First-principles data

Sr₈IrRu₃ (Pm-3m)
functional: OFR2
remark: doubtful: the cell and its end members may not have kept one structure
alloy formation enthalpy from the Fm-3m parent compounds Sr₂Ir and Sr₂Ru: -9.605 meV atom⁻¹

Sr₄IrRu (P4/mmm)
functional: PET-OMat-S (machine-learned potential)
remark: doubtful: the cell and its end members may not have kept one structure
alloy formation enthalpy from the Fm-3m parent compounds Sr₂Ir and Sr₂Ru: -4.895 meV atom⁻¹